DFT results

* Al4Sb3As (P-43m), B on Al's site, an ordered alloy: DFT-HSE06 only thermodynamically stable charge state 0.00 e
* GaSb-I, Gd_Ga: DD-RSH-CAM only thermodynamically stable charge state 0.00 e
* cubic ordered AlSb0.125As0.875 (F-43m, #216), N_As, ordered-alloy host, Wyckoff position 24g, coordinated by 4 Al atoms (mean bond length 2.47 Å): DFT-HSE06 only thermodynamically stable charge state 0.00 e
* monoclinic BiSbTe3 (P2/m, #10), Sc_Bi, ordered alloy: DD-RSH-CAM (remark: this method missed its lab check) only thermodynamically stable charge state 0.00 e
* CuAu-ordered Ga0.5Al0.5As, Ce_Al, ordered alloy: DFT-HSE06 (remark: not checked against measurements) only thermodynamically stable charge state 0.00 e
* cubic ordered Ga0.75Al0.25P (P-43m, #215), Y_Al, ordered alloy: DFT-HSE06 only thermodynamically stable charge state 0.00 e
* In3AlAs4 (P-43m), Gd on In's site, an ordered alloy: DD-RSH-CAM only thermodynamically stable charge state 0.00 e
* triclinic ordered GeSe0.75S0.25 (P-1, #2), Na_i, ordered alloy: DD-RSH-CAM (remark: the carriers may be the host's own; a lower state may be missing; a further charge may be stable; this method missed its lab check) only thermodynamically stable charge state 1 e
* rhombohedral Bi2Te3, Y_Bi: r2SCAN+rVV10 with HSE06 band edges (remark: this method missed its lab check) only thermodynamically stable charge state 0.00 e
* rock-salt PbSe (Fm-3m), Sn on Pb's site: r2SCAN+rVV10 with HSE06 band edges (remark: this method missed its lab check) only thermodynamically stable charge state 0.00 e